First-principles data

amorphous SiO2 with 4.1 OH per nm², band of the rock of CH3 bonded to C (mixed with the twist of CH2 bonded to C and Si; wag of CH2 bonded to C and Si; the higher in wavenumber of 2 such; one mode per cell) at the reacting site before the step O-H* + O-Si(nPr)Cl2* → (O)2Si(nPr)Cl* + HCl (earlier: Si(nPr)Cl3 binds at O-H and loses Cl as HCl), 1.5 nm² cell by DFT-PBEsol (remark: such values missed their lab check in r2SCAN+rVV10; one small patch, and a learned potential made the glass) => harmonic vibrational frequency 1176 cm^-1